DFT results

Q: What does r²SCAN+rVV10 give for the P21/c monoclinic phase of HfO2 with Zr dopants occupying 50% of cation sites (stress-free, Hf16Zr16O64 SQS supercell, one configuration)?
A: The mean Bader charge of Zr is 2.68 e, the mean Bader charge of Hf is 2.72 e and the mean Bader charge of O is -1.35 e.

Q: What does r²SCAN+rVV10 give for the monoclinic polymorph of ZrO2 (space group P21/c) (on a (001) polar-phase template at -1% epitaxial strain, each phase in its own minimum-energy orientation)?
A: The mean Bader charge of Zr is 2.68 e and the mean Bader charge of O is -1.34 e.

Q: What does r²SCAN+rVV10 give for tetragonal ZrO2 (P42/nmc) whose O sites are 6.25% vacant, uncompensated (supercell of Zr32O60, σij = 0 for all components)?
A: The mean Bader charge of Zr is 2.55 e and the mean Bader charge of O is -1.36 e.

Task: estimate the r²SCAN+rVV10 result for tetragonal (P42/nmc) ZrO2 with S on 3.12% of the anion sites (supercell of Zr32O62S2, σij = 0 for all components) (remark: the tetragonal cell is distorted, and is tetragonal only on average).
Answer: mean Bader charge of Zr 2.67 e, mean Bader charge of O -1.34 e and mean Bader charge of S -1.11 e

Task: estimate the r²SCAN+rVV10 result for polar orthorhombic (Pca21) HfO2 with Zr on 25% of the cation sites, with the dopants filling adjacent cation planes in turn, normal to the polar phase's c axis (stress-free, Hf24Zr8O64 cell).
Answer: mean Bader charge of Zr 2.69 e, mean Bader charge of Hf 2.73 e and mean Bader charge of O -1.36 e

Q: What does r²SCAN+rVV10 give for o-HfO2:Zr (Pca2₁, 75% of cations) with the dopants filling successive neighbouring cation planes stacked along [010] (supercell of Zr24Hf8O64, σij = 0 for all components)?
A: The mean Bader charge of Zr is 2.69 e, the mean Bader charge of Hf is 2.73 e and the mean Bader charge of O is -1.35 e.

Q: What does r²SCAN+rVV10 give for tetragonal (P42/nmc) ZrO2 with N on 3.12% of the anion sites and H on 3.12% of the anion sites (stress-free, Zr32O60N2H2 cell)?
A: The mean Bader charge of Zr is 2.68 e, the mean Bader charge of O is -1.35 e, the mean Bader charge of H is -0.62 e and the mean Bader charge of N is -1.72 e.

Task: estimate the r²SCAN+rVV10 result for N-substituted t-phase ZrO2 (space group P42/nmc), 6.25% of anion sites N, 3.12% of O sites vacant for charge compensation (supercell of Zr32O58N4, σij = 0 for all components).
Answer: mean Bader charge of Zr 2.67 e, mean Bader charge of O -1.35 e and mean Bader charge of N -1.76 e

Q: What does r²SCAN+rVV10 give for tetragonal (P42/nmc) ZrO2 with S on 6.25% of the anion sites (supercell of Zr32O60S4, σij = 0 for all components) (remark: the tetragonal cell is distorted, and is tetragonal only on average)?
A: The mean Bader charge of Zr is 2.65 e, the mean Bader charge of O is -1.34 e and the mean Bader charge of S is -1.14 e.

Task: estimate the r²SCAN+rVV10 result for polar orthorhombic (Pca21) ZrO2 with Se on 6.25% of the anion sites (stress-free, Zr32O60Se4 cell).
Answer: mean Bader charge of Zr 2.64 e, mean Bader charge of O -1.34 e and mean Bader charge of Se -1.03 e

Q: What does r²SCAN+rVV10 give for polar orthorhombic ZrO2 (S.G. 29, Pca21), 3.12% O site vacancies, uncompensated (film orientation: (001), biaxial strain: -2%, cell: Zr32O62)?
A: The mean Bader charge of Zr is 2.61 e and the mean Bader charge of O is -1.35 e.

Task: estimate the r2SCAN result for ZrC (space group Fm-3m).
Answer: mean Bader charge of Zr 1.97 e and mean Bader charge of C -1.97 e

Task: estimate the r²SCAN+rVV10 result for tetragonal (P42/nmc) ZrO2 with N on 3.12% of the anion sites and compensating vacancies on 1.56% of the O sites (clamped to the polar phase's (001) plane at +2% biaxial strain, in its own lowest orientation, Zr32O61N2 cell) (remark: the tetragonal cell is distorted, and is tetragonal only on average).
Answer: mean Bader charge of Zr 2.67 e, mean Bader charge of O -1.34 e and mean Bader charge of N -1.71 e

Task: estimate the r²SCAN+rVV10 result for tetragonal (P42/nmc) HfO2 with Zr on 50% of the cation sites, with the dopants filling adjacent cation planes in turn, normal to the polar phase's b axis (stress-free, Hf16Zr16O64 cell).
Answer: mean Bader charge of Zr 2.70 e, mean Bader charge of Hf 2.74 e and mean Bader charge of O -1.36 e

Q: What does r²SCAN+rVV10 give for tetragonal ZrO2 (P42/nmc) whose O sites are 1.56% vacant, uncompensated (Zr32O63 supercell in its lowest-energy orientation, clamped to the 0% biaxially strained (111) plane of the polar phase)?
A: The mean Bader charge of Zr is 2.66 e and the mean Bader charge of O is -1.35 e.